Simulation summary

## In₂AlSb₂As(112̄0) slab (space group P3m1, #156), 6.6 Å thick layer
DFT (PBEsol) results
valence band maximum below the vacuum level: 4.87 eV

## ferroelectric lithium niobate(112̄0) slab, 7.8 Å thick layer
HSE06@PBE results
valence band maximum below the vacuum level: 8.36 eV

## Ge4Si3C (space group R3m), (11-20) surface, 3.7 Å film
DFT (LDA) results
valence band maximum below the vacuum level: 4.96 eV

## zinc-blende silicon carbide(1 1 0) slab, H-capped slab of thickness 4.6 Å
DFT (LDA) results
valence band maximum below the vacuum level: 5.41 eV

## θ-aluminum oxide(1 0 0) slab, 5.7 Å thick layer
HSE06@PBE results
valence band maximum below the vacuum level: 8.33 eV

## Sb₂SeTe₂ (space group R3m, #160), 2D sheet, number of layers: 2
r²SCAN+D3(BJ) results
remark: doubtful
valence band maximum below the vacuum level: 4.48 eV

## ordered Mg₀.₅Cd₀.₅Se(112̄0) slab (space group R3m, #160), 8.5 Å thick layer
DFT (PBEsol) results
valence band maximum below the vacuum level: 6.02 eV

## Hf₃S₃Te₂Se (space group P31m, #157), 2D sheet, number of layers: 2
PBE+D3(BJ) results
remark: doubtful
valence band maximum below the vacuum level: 4.81 eV